compound & symmetry & case & theory & remark & result & experiment \\
\hline
In3PAsSb & Imm2, #44 & - & GGA-PBEsol & - & density 5.412 g cm⁻³; average nearest-neighbor distance 2.639 angstrom; unit cell dimension a 4.362 angstrom; b 4.363 angstrom; unit cell dimension c 18.44 angstrom; mean bond length between the In site and its 4 nearest neighbours 2.671 angstrom & - \\
CuRuTi2 & P4mm, #99 & - & GGA-PBEsol & - & calculated bandgap 0.00 eV & - \\
delafossite GaCuO2 & - & at p = 2.5 GPa & PET-OMAD-S (machine-learned potential) & - & lowest zone-centre optic mode frequency (negative when imaginary) 120.3 cm^-1; direction-averaged lattice contribution to the thermal conductivity at 300 K 16.96 W/m·K; 300 K lattice thermal conductivity (LTC) transverse to the c axis 14.31 W/m·K; lattice thermal conductivity parallel to c (300 K) 22.27 W/m·K; isotopically pure lattice thermal conductivity κ_pure at 300 K, averaged over x, y and z 17.20 W/m·K & - \\
CaF2 & Fm-3m & -0.5% biaxial strain in the (001) plane & TPSS & doubtful & orientationally averaged effective hole mass (harmonic average) 1.939 m₀ & - \\
cubic BN & - & (001) plane strained biaxially by -0.5% & GGA-PBEsol & - & G_H 393.6 GPa; VRH Young's modulus 887.3 GPa; strain energy 0.858 meV atom⁻¹; average of the two in-plane principal stresses (tension taken as positive) -4.534 GPa; polycrystalline Poisson's ratio ν (Hill average) 0.127 & unstrained BN (cubic, F-43m): shear modulus 409 GPa (isotropic average), Young's modulus 900 GPa (polycrystal, sintered), Poisson's ratio 0.15 \\
TiNaSe2 & R-3m, #166 & - & LAK & - & net spin moment 0.25 μB/atom & - \\
LiHf2 & I4/mmm, #139 & - & PET-OMat-S (machine-learned potential) & - & E_form 0.14 eV atom⁻¹ & - \\
hexagonal Li3P & P63/mmc & -1% biaxial strain in the (0001) plane & MS2 & - & strain energy 1.253 meV atom⁻¹; average of the two in-plane principal stresses (tension taken as positive) -1.408 GPa & - \\
sinoite (Si2N2O) & - & - & GGA-PBEsol & - & isotropic aggregate V_S 5.784 km s⁻¹; Debye temperature from elastic wave velocities 830.7 K & - \\
L10 ZnPt & - & - & PET-MAD-S 1.6 (machine-learned potential) & - & bulk modulus K 179 GPa & - \\
PbMgLi2 & Fm-3m, #225 & - & GGA-PBEsol & - & average DOS within approximately ±0.2 eV of the Fermi level 0.248 states/eV per atom; average electron speed at the Fermi level 8.529 10⁵ m/s; G_H 20.05 GPa; VRH Young's modulus 49.84 GPa; elastic modulus C11 40.93 GPa; elastic modulus C12 27.96 GPa & - \\
SnCuAuIn & P3m1, #156 & - & PET-MAD-S 1.6 (machine-learned potential) & - & E_form -0.11 eV atom⁻¹ & - \\